- A-lanthanum oxide, vanadium at the lanthanum position, total spin moment of 2 μB in the 0 charge state and 3 μB in the -1 charge state: HSE06 (remark: one vibration describes it poorly; the host also self-traps holes; such values missed their lab check) emission linewidth at 0 K for hole capture by the -1 charge state 0.41 eV
- β-silicon nitride, magnesium at the silicon position complexed with antisite silicon on the nitrogen sublattice, N site with 3 Si ligands, mean bond length 1.74 Å, net spin moment 1 μB when the charge is -2 and 0 μB when it is -3: r²SCAN (remark: the pair isn't bound at some charges; such values missed their lab check) emission linewidth at 0 K for hole capture by the -3 charge state 0.56 eV
- zinc-blende gallium arsenide (space group F-43m), iron at an interstitial site, M$_{tot}$ = 4 μ_B at q = +2, M$_{tot}$ = 3 μ_B at q = +1, metastable state at q = +1: r²SCAN (remark: such values missed their lab check) emission FWHM at 0 K for electron capture in charge state +2 0.11 eV
- α-alumina (space group R-3c), silicon at the aluminum position complexed with hydrogen at an interstitial site, M$_{tot}$ = 1 μ_B at q = -1, M$_{tot}$ = 0 μ_B at q = -2, metastable state at q = -2: r²SCAN (remark: such values missed their lab check) emission linewidth at 0 K for hole capture by the -2 charge state 0.81 eV
- BN (boron nitride) (space group F-43m), manganese at the boron position, total spin moment of 4 μB in the 0 charge state and 5 μB in the -1 charge state: HISS (remark: such values missed their lab check) emission FWHM at 0 K for electron capture in charge state 0 0.64 eV
- ordered Hf$_{0.5}$Zr$_{0.5}$O$_{2}$ (space group Pc), silicon at the hafnium position complexed with a vacancy on the oxygen sublattice, at an O site coordinated by 2 Hf and 1 Zr (mean distance 2.11 Å), magnetic moment 0 μB in charge state 0 and 1 μB in charge state -1, metastable configuration in charge state -1: HSE06 (remark: it has rearranged away from the named sites; the host also self-traps holes; such values missed their lab check) emission linewidth at 0 K for hole capture by the -1 charge state 0.50 eV
- rutile (titanium dioxide), nickel at the titanium position, total spin moment of 0 μB in the 0 charge state and 1 μB in the -1 charge state: HISS (remark: the same atoms are lower as another defect; the spin is unsure; a lower electronic state was found; depends on the cell's size; such values missed their lab check) emission FWHM at 0 K for electron capture in charge state 0 0.58 eV
- diamond cubic Si (space group Fd-3m), Pt on Si's site next to interstitial C, net spin 1 μB at charge +1 and 0 μB at charge 0, in a metastable form at charge +1: HSE06 (remark: the same atoms are lower as another defect; the spin is unsure; such values missed their lab check) emission FWHM at 0 K for electron capture in charge state +1 0.10 eV
- wurtzite gallium nitride, indium at the gallium position complexed with the nitrogen self-interstitial, total spin moment of 1 μB in the +2 charge state and 2 μB in the +1 charge state: HISS (remark: the pair isn't bound at some charges; such values missed their lab check) emission FWHM at 0 K for electron capture in charge state +2 0.55 eV
- 4H-silicon carbide, boron at the carbon position complexed with a vacancy on the carbon sublattice, on two quasi-cubic C lattice sites, total spin moment 1 μB in the 0 charge state and 0 μB in the -1 charge state: HISS (remark: such values missed their lab check) emission FWHM at 0 K for electron capture in charge state 0 0.43 eV, emission linewidth at 0 K for hole capture by the -1 charge state 0.45 eV
- α-quartz SiO2 (space group P3221), Ge on Si's site next to interstitial H, net spin 1 μB at charge 0 and 0 μB at charge -1: r²SCAN (remark: it has rearranged away from the named sites; one charge is never the lowest (negative U); such values missed their lab check) emission FWHM at 0 K for electron capture in charge state 0 0.57 eV, emission linewidth at 0 K for hole capture by the -1 charge state 0.56 eV
- cubic yttrium oxide (space group Ia-3), vanadium at the yttrium position, Y site with 6 O ligands, mean bond length 2.28 Å, net spin moment 0 μB when the charge is +2 and 1 μB when it is +1: HSE06 (remark: such values missed their lab check) emission FWHM at 0 K for electron capture in charge state +2 0.58 eV